First-principles data

amorphous InGaZnO₄ with a low mass density of 4.75 g cm⁻³, In atom (bonded to 4 O and 1 H; to 5 O without the defect; 1.81 Å from the defect) at interstitial H (charge -1; as H on metal; nearest metals Zn at 1.7 Å, In at 1.8 Å, Zn at 2.9 Å, In at 3.2 Å and Ga at 3.3 Å) / r²SCAN (remark: not checked against measurements; a learned potential made the glass; usually not the lowest form at this charge; without the cell's charged background, about 0.2 eV higher per unit of positive charge; with the core hole its sign may differ) / initial-state indium 1s core-electron binding energy minus its mean value in the film without defects: 0.27 eV / change in the atom's initial-state In 1s binding energy on introducing the defect: 0.01 eV